DFT results

Fe3Co4Ge (P4/mmm), at 4 GPa by HLE17 → total magnetic moment per atom 1.90 μ_B/atom
Ni₃W (Pm3̄m, cubic) by hybrid DFT (HSE06) → total magnetic moment per atom 0.53 μ_B/atom
CCr (Fm3̄m, cubic), biaxially strained by +0.8% in the (110) plane by DFT (r2SCAN) → total magnetic moment per atom 0.94 μ_B/atom
B₂Fe₂In (Cmmm, orthorhombic) by DFT (PBEsol) (remark: not the ground state) → total magnetic moment per atom 0.39 μ_B/atom